Computed values

ordered Sn₀.₅Ge₀.₅Te₀.₅Se₀.₅ (R3m); HSE06, on the structure from r²SCAN+rVV10, of the electrons alone, at long wavelengths; optical birefringence from the HSE06 hybrid functional: 0.321; HSE06 refractive index: 5.080